| crystal | symmetry | method | result |
|---|---|---|---|
| La2Sc2Si2N | I4/mmm, no. 139 | r2SCAN | ⟨V_Bader⟩(La) 24.9 Å3; ⟨V_Bader⟩(Sc) 10.8 Å3; ⟨V_Bader⟩(Si) 34.0 Å3; ⟨V_Bader⟩(N) 14.3 Å3 |
| PbHgF6 | R-3, no. 148 | r2SCAN | ⟨V_Bader⟩(Pb) 13.1 Å3; ⟨V_Bader⟩(Hg) 18.2 Å3; ⟨V_Bader⟩(F) 16.0 Å3 |
| AgPb2IrO6 | R3, no. 146 | r2SCAN | ⟨V_Bader⟩(Ag) 17.5 Å3; ⟨V_Bader⟩(Pb) 18.6 Å3; ⟨V_Bader⟩(Ir) 11.2 Å3; ⟨V_Bader⟩(O) 12.6 Å3 |
| CuNiMnSe3 | P21/m, no. 11 | r2SCAN+rVV10 | ⟨V_Bader⟩(Cu) 12.5 Å3; ⟨V_Bader⟩(Ni) 11.7 Å3; ⟨V_Bader⟩(Mn) 10.9 Å3; ⟨V_Bader⟩(Se) 26.6 Å3 |